[LAK] Ni4HgGe [P-6m2, no. 187] (remark: doubtful: it includes the strain energy of another functional's geometry): formation energy = 0.30 eV/atom
[r2SCAN+D3(BJ)] trigonal Se [P3221, no. 154], pressure: 6 GPa: lowest optical phonon at the zone centre (negative if imaginary) = 148.1 cm⁻¹
[PBE] Cd2SSe [P3m1, no. 156], -4.5% isotropic strain within the (0001) plane: calculated band gap = 0.47 eV
[PBE] Ni2InSn [Fm-3m, no. 225]: volume = 15.9 Å³/atom